First-principles data

Crystal  Case  Theory  Remark  Result
hydroxylated (101) surface of α-cristobalite SiO$_2$, 4.9 OH nm⁻², all single silanols  reaction O-AlMe(OiPr)* + OH → O-Al(OH)(OiPr)* + Me (ligand's substitution by a radical; following O-H* + AlMe2(OiPr) → O-AlMe(OiPr)* + CH4; the grafted Al is bonded to one O and one OH of the surface), 1.63 nm² surface cell  transition-state theory on ωB97M-V//r2SCAN+rVV10 with a CCSD(T) cluster correction  not checked against measurements; a barrierless path may exist; an electron probably moves on adsorption; the saddle may be that of another motion; the surface has already gained unpaired spins  log k (base 10, s⁻¹) referenced to the adsorbed state, T = 100 °C 7.8; log k (base 10, s⁻¹) referenced to the adsorbed state, T = 200 °C 8.9; log k (base 10, s⁻¹) referenced to the adsorbed state, T = 300 °C 9.5; log k (base 10, s⁻¹) referenced to the adsorbed state, T = 400 °C 10.0
m-hafnium(IV) oxide  N$_\text{i}$-Ti$_\text{Hf}$ complex, total spin moment of 0 μB in the -1 charge state and 1 μB in the -2 charge state, with a metastable structure in the -1 charge state  DFT-r2SCAN  one charge is never the lowest (negative U); such barriers missed their lab check, and real ones can be far lower  Marcus barrier for conduction-band electron capture by the -1 charge state 0.01 eV